Computed values

Q: What does DFT-PBEsol give for RhGa5 [I4/mcm]?
A: The logarithmic average phonon frequency ω_log is 12.1 meV, the London penetration depth λL in the clean limit is 57 nm, the ξ0 (clean limit) is 146 nm, the Fermi-surface variation of the superconducting energy gap Δ is 32 % and the λ⟨ω²⟩ is 154 meV².

Task: estimate the r2SCAN+rVV10 result for a (100)-oriented surface of ordered In0.5Ga0.5S [Pnma, no. 62].
Answer: surface energy per unit area 0.5 J m⁻²

Q: What does Boltzmann transport in two models of scattering (r2SCAN's bands fitted to HSE06's, with spin-orbit coupling) give for the rubidium tin antimonide RbSn3Sb3 [Pnma, no. 62] (temperature: 900, bands: hse06, doping: 19)?
A: The two-signed Seebeck coefficient S (T = 900 K) is 65 μV/K.

Task: estimate the HSEsol result for ordered Ge0.75Si0.25O2 [Immm, no. 71].
Answer: calculated bandgap 4.8 eV

Q: What does r2SCAN+rVV10 give for a (112)-oriented surface of intermetallic ZnGaAl2 [P4/mmm, no. 123]?
A: The WF is 4.3 eV.

Task: estimate the DFT-r2SCAN result for Sn3Ge [P-4].
Answer: net magnetic moment μ 0.0 μB/atom

Task: estimate the DFT-r2SCAN result for a (011)-oriented surface of imiterite (Ag2HgS2).
Answer: surface energy per unit area 0.3 J m⁻²

Task: estimate the r2SCAN+rVV10 result for WMoTe2S2 [Pmma, no. 51].
Answer: cell volume per atom 22 A^3/atom